DFT results

Calculations on Fe4OF7 (Cm, monoclinic) with hybrid DFT (HSE06) yield a calculated energy gap of 1.7 eV.
With DFT (r2SCAN), we obtain for LiCe3Pa3S8 (R-3m, rhombohedral) a number of 5d electrons per cerium atom in filled states of 2.1, a number of 4f electrons per cerium atom in filled states of 1.2, an occupied Ce 4f band center relative to the Fermi level of -0.51 eV, a number of 6d electrons per protactinium atom in filled states of 2.7, a number of 5f electrons per protactinium atom in filled states of 1.8 and an occupied Pa 5f band center relative to the Fermi level of -1.28 eV.
With DFT (r2SCAN), we obtain for Sc3Co8Al (R3m, rhombohedral) a calculated energy gap of 0.0 eV.
With DFT (r2SCAN), we obtain for SrAl(PO4)2 (P-3m1, trigonal) a plasma frequency of 1.32 eV, a Fermi velocity vF (rms) of 1.69 ×10⁵ m/s, a ρ·λ of 50.1 ×10⁻¹⁶ Ω m², a minimum unscreened plasma frequency of 1.26 eV, a largest principal value of ωp of 1.43 eV and a product of bulk resistivity and mean free path (ρ0λ) along the optimal axis of 41.6 ×10⁻¹⁶ Ω m².
Calculations on K2Hg2HfI6 (C2/m, monoclinic) with r2SCAN+rVV10 yield a mean atomic volume of 42 Å3/atom.
With DFT (r2SCAN), we obtain for LaRh6SiAs3 (P-6m2) a minimum Rh–As interatomic distance of 2.46 Å, a minimum Rh–Si interatomic distance of 2.46 Å and a minimum La–As interatomic distance of 3.08 Å.
Calculations on La2MnNi9 (P4/mmm, tetragonal) with DFT (r2SCAN) yield a net magnetization of 0.44 T and a spin polarisation at the Fermi level of -52 %.
Calculations on DyS2 (P4/nmm, tetragonal) with DFT (r2SCAN) yield a plasma frequency of 5.47 eV, a Fermi velocity vF (rms) of 12.9 ×10⁵ m/s, a ρ·λ of 21.3 ×10⁻¹⁶ Ω m², a minimum unscreened plasma frequency of 0.28 eV, a largest principal value of ωp of 6.69 eV and a product of bulk resistivity and mean free path (ρ0λ) along the optimal axis of 14.2 ×10⁻¹⁶ Ω m².